Calculated properties

Crystal  Space group  Case  Theory  Remark  Result
PtPdAgAl  P4mm  -  PBEsol+SOC  -  density of states within about 0.2 eV of the Fermi energy 0.264 states/eV per atom; mean carrier speed at the Fermi energy 9.263 10⁵ m/s
orthorhombic intermetallic TiTaRuAl3  Amm2, no. 38  -  r2SCAN+D3(BJ)-ATM  -  density of states within about 0.2 eV of the Fermi energy 0.599 states/eV per atom
cubic intermetallic Ag3Ga  Pm-3m, no. 221  -  SCAN  -  density of states within about 0.2 eV of the Fermi energy 0.305 states/eV per atom; mean carrier speed at the Fermi energy 11.71 10⁵ m/s
cubic Tl2VF6 (thallium vanadium fluoride)  Fm-3m, no. 225  -0.8% uniaxial strain along [111]  GGA-PBEsol  doubtful: the average over energy may be far from the value at the Fermi level itself, and can even change the other way  density of states within about 0.2 eV of the Fermi energy 0.870 states/eV per atom
cubic Ca3ZnO (calcium zinc oxide)  Pm-3m, no. 221  -  SCAN  -  density of states within about 0.2 eV of the Fermi energy 0.582 states/eV per atom
tetragonal Zr4RhGe (zirconium rhodium germanide)  I422, no. 97  -  GGA-PBEsol  -  density of states within about 0.2 eV of the Fermi energy 0.969 states/eV per atom; G_VRH 36.61 GPa; VRH Young's modulus 100.7 GPa; single-crystal elastic constant C11 197.3 GPa; single-crystal elastic constant C12 106.0 GPa; single-crystal elastic constant C13 111.9 GPa
Ti4N2AsSb  P-6m2  -  r²SCAN  -  density of states within about 0.2 eV of the Fermi energy 0.499 states/eV per atom
tetragonal TaV3P2 (tantalum vanadium phosphide)  I4mm, no. 107  -  LAK  -  density of states within about 0.2 eV of the Fermi energy 0.612 states/eV per atom
rhombohedral Mo2SnN (molybdenum tin nitride)  R3m, no. 160  -  HSE12s  -  density of states within about 0.2 eV of the Fermi energy 0.619 states/eV per atom; mean carrier speed at the Fermi energy 3.576 10⁵ m/s
tetragonal intermetallic ScZrAuZn  P4mm, no. 99  -  TM  -  density of states within about 0.2 eV of the Fermi energy 0.971 states/eV per atom; mean carrier speed at the Fermi energy 2.384 10⁵ m/s
trigonal MoRuIrO6 (molybdenum ruthenium iridium oxide)  P3m1, no. 156  -1% biaxial strain in the (0001) plane  DFT-LDA  -  density of states within about 0.2 eV of the Fermi energy 0.368 states/eV per atom; spin polarisation of the electronic states near the Fermi level -21.15 %; maximum local spin moment 1.469 μ_B
tetragonal intermetallic TiCr5Ga2  P-4m2, no. 115  -  SOGGA11  -  density of states within about 0.2 eV of the Fermi energy 0.884 states/eV per atom
C15 NbCr2  -  -1.6% uniaxial strain along [001]  LAK  -  density of states within about 0.2 eV of the Fermi energy 0.909 states/eV per atom; total energy per atom referenced to zero strain 1.384 meV/atom; uniaxial stress (tension positive) -1.785 GPa
orthorhombic MoPAs  Cmc2_1, no. 36  -2.25% biaxial strain in the (001) plane  r²SCAN  -  density of states within about 0.2 eV of the Fermi energy 0.145 states/eV per atom; total energy per atom referenced to zero strain 17.70 meV/atom; mean biaxial stress (tension positive) -8.203 GPa
orthorhombic intermetallic La2InGa3Al4  Amm2, no. 38  -1.6% uniaxial strain along [001]  PBEsol+SOC  -  density of states within about 0.2 eV of the Fermi energy 0.517 states/eV per atom
tetragonal intermetallic LuPd2Ag  P4/mmm, no. 123  -  AM05  -  density of states within about 0.2 eV of the Fermi energy 0.441 states/eV per atom; mean carrier speed at the Fermi energy 2.804 10⁵ m/s
Heusler Rh2CuSn  Fm-3m, no. 225  -  WC  -  density of states within about 0.2 eV of the Fermi energy 0.408 states/eV per atom; mean carrier speed at the Fermi energy 5.057 10⁵ m/s
cubic intermetallic Au2AgZn  Fm-3m, no. 225  at 16 GPa  rSCAN  -  density of states within about 0.2 eV of the Fermi energy 0.243 states/eV per atom; mean carrier speed at the Fermi energy 14.85 10⁵ m/s
rhombohedral intermetallic Pd2CuSn4  R-3m, no. 166  +5.4% shear strain between [0001] and [1-100]  HSEsol  -  density of states within about 0.2 eV of the Fermi energy 0.285 states/eV per atom; total energy per atom referenced to zero strain 8.737 meV/atom; τ_shear 2.397 GPa
tetragonal Mo2SiP  P4mm, no. 99  -  rVV10  -  density of states within about 0.2 eV of the Fermi energy 0.387 states/eV per atom; mean carrier speed at the Fermi energy 4.981 10⁵ m/s
tetragonal TiMoN2 (titanium molybdenum nitride)  I4_1/amd, no. 141  -  HSE  -  density of states within about 0.2 eV of the Fermi energy 0.469 states/eV per atom
trigonal WReS3Se  P3m1, no. 156  -  DFT-LDA  -  density of states within about 0.2 eV of the Fermi energy 0.468 states/eV per atom
tetragonal YPt5Te (yttrium platinum telluride)  P4/mmm, no. 123  -  HSE  -  density of states within about 0.2 eV of the Fermi energy 0.342 states/eV per atom
MoNi  Pmma  -  HSE  -  density of states within about 0.2 eV of the Fermi energy 0.615 states/eV per atom; mean carrier speed at the Fermi energy 4.202 10⁵ m/s
LuRuIn5  P4/mmm  on the lattice of LaRuIn5  WC  -  density of states within about 0.2 eV of the Fermi energy 0.442 states/eV per atom
tetragonal intermetallic Ti4IrAu  P4/mmm, no. 123  -  MS0  doubtful: the average over energy may be far from the value at the Fermi level itself, and can even change the other way  density of states within about 0.2 eV of the Fermi energy 0.444 states/eV per atom
tetragonal intermetallic TiMo3  P4/mmm, no. 123  -  SG4  -  density of states within about 0.2 eV of the Fermi energy 0.793 states/eV per atom; mean carrier speed at the Fermi energy 5.518 10⁵ m/s
trigonal MgYAlGe2 (magnesium yttrium aluminum germanide)  P3m1, no. 156  -  HSE  -  density of states within about 0.2 eV of the Fermi energy 0.105 states/eV per atom
orthorhombic intermetallic La2Al3Sn  Pmm2, no. 25  -  HISS  -  density of states within about 0.2 eV of the Fermi energy 0.320 states/eV per atom
hexagonal Ba2Al3Si (barium aluminum silicide)  P-6m2, no. 187  on the lattice of Ba2Ga3Si  HISS+SOC  -  density of states within about 0.2 eV of the Fermi energy 0.479 states/eV per atom
orthorhombic CrB4 (chromium boride)  Immm, no. 71  +0.8% biaxial strain in the (001) plane  HSE  -  density of states within about 0.2 eV of the Fermi energy 0.073 states/eV per atom; total energy per atom referenced to zero strain 2.035 meV/atom; mean biaxial stress (tension positive) 5.455 GPa
rhombohedral intermetallic BaCaAuGa  R3m, no. 160  on the lattice of BaCaIrGa  WC  -  density of states within about 0.2 eV of the Fermi energy 0.844 states/eV per atom